{"formula": "rutile tin dioxide", "sg": "No. 136", "case": "scandium incorporated on the tin sublattice (ScSn), charge -1, no free-carrier scattering, 1e20 defects/cm³, averaged over directions", "xc": "r²SCAN + T-matrix and Boltzmann transport", "remark": "this method missed its lab check on dopants that give free carriers", "lattice thermal conductivity at 300 K (with only the defect's mass change) [W/(m K)]": 41.8}
{"formula": "two-atom system of uncharged P and Kr in free space", "case": "lowest electronic state found, relative to the separate atoms", "xc": "scalar-relativistic CCSD(T)", "remark": "not checked against measurements", "interaction energy (3 Å apart) [eV]": 0.287, "interaction energy (3.25 Å apart) [eV]": 0.119, "interaction energy (3.5 Å apart) [eV]": 0.041}
{"formula": "(0001) face of beta-Si3N4 carrying 6.0 NH2 sites and 6.0 NH sites per nm²", "case": "band of the rock of NH2 bonded to Si (5 modes per cell) at the reacting site before the step N-H* + Hf(NMe2)4 → N-Hf(NMe2)3* + HNMe2, 1.5 nm² cell", "xc": "rev-vdW-DF2", "remark": "not checked against measurements", "infrared intensity (per cell, field normal to the surface) [km/mol]": 3.2}
{"formula": "cation–anion codoped Pca2₁ Hf0.5Zr0.5O2 (Nb on 6.25% of cation sites, N on 3.12% of anion sites)", "case": "stress-free, one quasi-random Hf15Zr15Nb2O62N2 cell, uniform polarization reversal with oxygen crossing the cation planes, through Pbcm", "xc": "DFT-PBEsol", "remark": "not checked against measurements", "switching barrier [meV per formula unit]": 147.8, "energy of the reversed state relative to the start, with the dopants left in place [meV per formula unit]": 7.1, "spontaneous polarization (half the charge switched along c) [μC/cm²]": 66.7}
{"formula": "bare RuAl(110) surface", "case": "C atom (bonded to 2 O and C, and to Ru of the surface) of intact adsorbed EtCOOH, coverage 1.00 per nm²", "xc": "r²SCAN+rVV10", "shortest bond length C-O [Å]": 1.36, "longest bond length C-O [Å]": 1.45, "bond length C-C [Å]": 1.51, "bond length C-Ru (to the surface) [Å]": 2.07, "height above the adsorbate-free surface's top heavy atom [Å]": 2.0}
{"formula": "gas-phase dissociative electron attachment e⁻ + AlCl(OMe) → AlCl + OCH3⁻", "xc": "CCSD(T)//ωB97X-D3(BJ)", "remark": "not checked against measurements", "thermochemical threshold energy at 0 K [eV]": 1.30}
{"formula": "(benzene)(1,3-cyclohexadiene)ruthenium adsorbed on bare Co(0001)", "case": "coverage 1.19 per nm², intact", "xc": "r²SCAN+rVV10", "remark": "this method missed its lab check; partly dissociated, with a bond stretched by over 18%", "adsorption energy (negative if bound) [eV]": -1.35}
{"formula": "am-InGaZnO4 with a surface OH concentration of 6.9 per nm²", "case": "surface Ga atom (bonded to 4 O; 1.6 Å below the adsorbate-free surface's top heavy atom) beside the adsorbed product of the step O-H* + O-GaMe2* → (O)2GaMe* + CH4 (earlier: GaMe3 binds at O-H and loses Me as CH4), coverage 0.86 per nm²", "xc": "PBEsol ΔSCF on r²SCAN+rVV10 geometries", "remark": "its lab check passed, but had no case like this; one small patch, and a learned potential made the glass; the surface is metastable, as it has a lower form; the product may have lower forms", "core-level Ga 2p3/2 binding-energy shift (relative to the substrate's own line) [eV]": 0.28}
{"formula": "gas-phase reaction V(vinyl)Cl3 → VCl3 + vinyl", "xc": "a collision-limit estimate on PBE0-D3(BJ)", "remark": "not checked against measurements", "log10 of an upper bound on the high-pressure rate constant in s⁻¹ (200 °C)": -3.3, "log10 of an upper bound on the high-pressure rate constant in s⁻¹ (300 °C)": 0.5, "log10 of an upper bound on the high-pressure rate constant in s⁻¹ (400 °C)": 3.2}
{"formula": "elementary step SiClI3* + * → SiI3* + Cl* on Mo3Si(110) with Si termination", "xc": "RPBE//rev-vdW-DF2", "remark": "only an estimate, as no saddle converged; further bonds break past the saddle", "activation barrier from the adsorbed reactant [eV]": 0.91, "energy of the transition state relative to the gas-phase reactant [eV]": 0.08}
{"formula": "calcium disilicide", "sg": "No. 166", "case": "0.2 at.% excess Ca", "xc": "RPBE + transition-state theory with r²SCAN vibrations", "remark": "the same calculation in r2SCAN missed its lab check on diffusion in compounds; a lower path may exist", "Arrhenius activation energy at 300 °C of the net-transport (not tracer) diffusivity of whole formula units (in the basal plane) [eV]": 3.02, "log10 of the net-transport (not tracer) diffusivity of whole formula units in cm²/s at 100 °C (in the basal plane)": -35.5, "log10 of the net-transport (not tracer) diffusivity of whole formula units in cm²/s at 300 °C (in the basal plane)": -23.0, "log10 of the net-transport (not tracer) diffusivity of whole formula units in cm²/s at 400 °C (in the basal plane)": -19.1}
{"formula": "nitrogen vacancy (V_N) in the vicinity of the Si3N4/Si(001) interface", "case": "2.1 Å into the amorphous Si3N4 from interface 1, at a site bonded to 3 Si", "xc": "DFT-HSE06", "remark": "one site in one model", "net spin moment (charge state +1) [μB]": 0.00, "shortest distance across the vacancy, Si-Si (charge state +1) [Å]": 2.50}
{"formula": "amorphous In-Ga-Zn oxide (In:Ga:Zn = 3:2:1)", "case": "Ga atom (bonded to 5 O; 3.49 Å from the defect) at an O vacancy (charge +2; the missing O was bonded to 2 In and 2 Ga; nearest metals In at 2.2 Å, Ga at 2.2 Å, Ga at 2.3 Å, In at 2.4 Å and In at 3.0 Å)", "xc": "DFT-r2SCAN", "remark": "such values missed their lab check; a learned potential made the glass; includes a lasting rearrangement of the glass", "quadrupole coupling C_Q of ⁷¹Ga [MHz]": 31.8, "field-gradient asymmetry η": 0.34}
{"formula": "gas-phase dissociative ionization e⁻ + Mn(allyl)2 → Mn(allyl) + allyl⁺ + 2 e⁻", "xc": "r²SCAN-D4//ωB97X-D3(BJ)", "remark": "not checked against measurements; a ground state's spin is unsure", "thermochemical threshold energy at 0 K [eV]": 10.56}
{"formula": "initially bare anatase TiO2(101), after replacing 5.2 O per nm² by S", "case": "reaction O(surface) + 1/2 S2(g) → S(surface) + 1/2 O2(g), 1.16 nm² cell", "xc": "HSE06//r²SCAN+rVV10", "remark": "not checked against measurements", "mean reaction energy (from zero up to this coverage) [eV]": 1.93}
{"formula": "elementary step TaCl5* + * → TaCl4* + Cl* on TaSi2(10-12) with Si termination", "xc": "rev-vdW-DF2", "remark": "this method missed its lab check", "activation barrier from the adsorbed reactant [eV]": 0.28, "energy of the transition state relative to the gas-phase reactant [eV]": -1.53}
{"formula": "gas-phase reaction SeH(CF3) → Se + CHF3", "xc": "transition-state theory on CCSD(T)//ωB97M-V", "remark": "not checked against measurements; the products need a change of spin", "log10 of the high-pressure rate constant in s⁻¹ (200 °C)": -16.0, "log10 of the high-pressure rate constant in s⁻¹ (300 °C)": -11.0, "log10 of the high-pressure rate constant in s⁻¹ (400 °C)": -7.4}
{"formula": "the reaction NH3* + F* → NH2* + HF* on Rh(211)", "xc": "harmonic transition-state theory on RPBE//rev-vdW-DF2", "remark": "a lower minimum lies just before the saddle", "log10 of the forward rate constant in s⁻¹ (200 °C, per site at unit coverages)": 5.8, "log10 of the forward rate constant in s⁻¹ (300 °C, per site at unit coverages)": 6.8, "log10 of the forward rate constant in s⁻¹ (400 °C, per site at unit coverages)": 7.6}
{"formula": "C at the asymmetric 31° grain boundary (-5 -3 4)/(-3 2 1) in θ-CuAl2", "case": "lowest arrangement found, 1.81 solute atoms per nm²", "xc": "r²SCAN + Landauer transport", "remark": "this method missed its lab check on pure metals' clean boundaries", "specific resistance added to the clean boundary's [fΩ m²]": 0.159, "specific resistance [fΩ m²]": 1.16, "mean electron reflection probability (incident from the (-5 -3 4) grain) [%]": 53.0, "mean electron reflection probability (incident from the (-3 2 1) grain) [%]": 51.6, "Landauer conductance per area [×10¹⁵ S/m²]": 0.4517}
{"formula": "fluorinated α-Al2O3(0001), with 15.3 bridging F per nm²", "case": "band of the antisymmetric Al-F stretch of F bonded to two Al (mixed with the motion of the slab's own bonds; skeletal bend at Al bonded to three F and three O; the lower in wavenumber of 2 such; 8 modes per cell), 1.4 nm² cell", "xc": "r²SCAN+rVV10", "mean length of the stretching bonds [Å]": 1.817, "Cartesian force constant between the bond's two atoms (along the bond) [eV/Å²]": 8.4}
{"formula": "monoclinic ZrO2", "sg": "P21/c", "case": "Ta on Zr's site", "xc": "DFT-HSE06", "remark": "a lower state may be missing; this method missed its lab check on levels", "zero phonon line (hole capture at charge 0) [eV]": 4.63, "relaxation energy (hole capture at charge 0) [eV]": 0.85, "mean phonon energy (hole capture at charge 0) [meV]": 81, "lower bound on the Huang Rhys factor (hole capture at charge 0)": 10.5, "classical barrier to nonradiative capture (hole capture at charge 0) [eV]": 4.19, "emission peak if radiative (hole capture at charge 0) [eV]": 3.78}
{"formula": "4H-SiC", "sg": "P63mc", "case": "vacancy of C next to a vacancy of Si, 4H polytype, charge -1, spin 1/2, on the quasi-cubic site of C and the quasi-cubic site of Si, about Cs symmetry, nucleus: Si with 4 C at 1.81 to 1.91 Å, 3.67 Å from the atom with the most spin, mean of 2 alike", "xc": "PBEsol on HSE06 geometries", "remark": "a mean over unlike nuclei or directions", "net spin on the atom (in its Voronoi cell) [electrons]": 0.003}
{"formula": "near-interface Si dangling bond with one O and two Si back-bonds at SiO2-covered Si0.75Ge0.25(001) strained to Si", "case": "0.7 Å into the Si0.75Ge0.25 from interface 2, total charge 0, reaction: Si-H → bare Si + H on a nearby anion", "xc": "DFT-r2SCAN", "remark": "one path at one site in one model; only H's modes are counted; the same calculation in HSE06 missed its lab check", "zero-point correction to the forward barrier (with hydrogen) [eV]": -0.079, "zero-point correction to the forward barrier (with deuterium) [eV]": -0.056, "zero-point correction to the reverse barrier (with hydrogen) [eV]": -0.165, "zero-point correction to the reverse barrier (with deuterium) [eV]": -0.117, "zero-point correction to the reaction energy (with hydrogen) [eV]": 0.086, "zero-point correction to the reaction energy (with deuterium) [eV]": 0.061}
{"formula": "the reaction CHCHCHCH* → CHCHCHC* + H* on Si-terminated C54-TiSi2(111)", "xc": "harmonic transition-state theory on optB88-vdW//rev-vdW-DF2", "remark": "the same calculation in rev-vdW-DF2 missed its lab check on barriers; the surface itself rearranges", "log10 of the backward rate constant in s⁻¹ (300 °C, per site at unit coverages)": 4.7}
{"formula": "α-gallium nitride", "case": "lithium incorporated on the gallium sublattice (LiGa), charge 0, spin 1, about Cs symmetry, nucleus: N with 3 Ga at 1.95 Å and 1 Li at 2.33 Å, with the most spin, mean of 2 alike", "xc": "DFT-HSE06", "net p spin on the atom (in its PAW sphere) [electrons]": 0.503}
{"formula": "gaseous Hf(C14H24N)(C7H7) (C14H24N has SMILES Cc1c(C(C)(C)C)[n-]c(C(C)(C)C)c1C, C7H7 has SMILES C1=CC=C[CH-]C=C1)", "case": "from the crystal with space group P212121, 4 formula units per primitive cell, hypothetical packing copied from the Zr analogue", "xc": "rev-vdW-DF2", "dipole moment [D]": 3.07, "mean Hf-N bond length [Å]": 2.305, "mean Hf-C bond length [Å]": 2.372}
{"formula": "zircon-type hafnium silicate", "case": "hydrogen–phosphorus defect pair (H_i–P_Si), charge -2, C1 symmetry, local vibrational mode: the highest of 2, mainly a stretch of Si-H", "xc": "DFT-r2SCAN", "remark": "the structure may be metastable in r2SCAN; rough, as the stretch pulls hard on its neighbours", "harmonic wavenumber [cm-1]": 2059, "harmonic wavenumber (D in place of the defect's H) [cm-1]": 1480}
{"formula": "bare TiN(100)", "case": "full inhibitor layer of imidazole (bound by imidazole → C3H3N2* + ½ H2), 1.78 nm² cell, 3.9 molecules per nm²", "xc": "r²SCAN+rVV10", "diameter of the widest opening once the most weakly held molecule is removed [Å]": 4.9, "fraction of the surface covered by the molecules' van der Waals spheres": 0.88, "diameter of the widest opening [Å]": 1.6, "mean height of the molecules' top atoms above the surface [Å]": 3.8}
{"formula": "H-terminated Si(001)-(2×1) except at the reaction site", "case": "reaction SiCl4(g) → SiCl3* + Cl* (dissociative adsorption; SiCl3 goes to the Ge atom and Cl to the Si atom) at the two atoms of one dimer (bare Si and bare Ge), 2.36 nm² cell", "xc": "ωB97M-V//r²SCAN+rVV10", "remark": "r2SCAN+rVV10 missed its lab check on barriers", "activation barrier (from the adsorbed state) [eV]": 0.41, "transition-state energy (relative to the separated reactants) [eV]": -0.12, "reverse barrier [eV]": 2.44, "overall barrier (largest rise from any state to a later one) [eV]": 0.41}
{"formula": "w-aluminum nitride", "case": "zinc incorporated on the aluminum sublattice (ZnAl), charge -1, no free-carrier scattering, averaged over directions", "xc": "HSE06 (partly with r²SCAN force constants) + T-matrix and Boltzmann transport", "remark": "the same calculation in r2SCAN missed its lab check on dopants that give free carriers; the defect's scattering is probably a little low", "lattice thermal conductivity at 300 K (1e17 defects/cm³) [W/(m K)]": 339, "lattice thermal conductivity at 300 K (1e18 defects/cm³) [W/(m K)]": 332, "lattice thermal conductivity at 300 K (1e19 defects/cm³) [W/(m K)]": 285, "lattice thermal conductivity at 300 K (1e20 defects/cm³) [W/(m K)]": 166, "lattice thermal conductivity at 300 K (1e21 defects/cm³) [W/(m K)]": 62.8}
{"formula": "cobalt disilicide", "sg": "No. 225", "case": "Ag solute, rich limits set by the pure elements or spontaneous vacancies, ignoring other compounds", "xc": "RPBE on r²SCAN geometries", "remark": "the same calculation in r2SCAN missed its lab check; this route is in doubt", "equilibrium activation energy of diffusion by Co vacancies, from its most stable site (Co-rich) [eV]": 4.99, "equilibrium activation energy of diffusion by Si vacancies, from its most stable site (Co-rich) [eV]": 2.03, "equilibrium activation energy of diffusion by Co vacancies, from its most stable site (Si-rich) [eV]": 2.78, "equilibrium activation energy of diffusion by Si vacancies, from its most stable site (Si-rich) [eV]": 3.54}
{"formula": "alpha-quartz silica", "sg": "No. 154", "case": "carbon–carbon defect pair (CSi–CSi), charge +1, spin 1/2, about C1 symmetry, nucleus: C with 3 O at 1.27 to 1.28 Å, part of the defect, 3.99 Å from the atom with the most spin", "xc": "r²SCAN on HSE06 geometries", "remark": "in a test radical the isotropic part was over 25% off the all-electron value", "isotropic ¹³C hyperfine coupling a [MHz]": 0.00, "axial ¹³C hyperfine coupling b (A∥ = a + 2b) [MHz]": 0.29}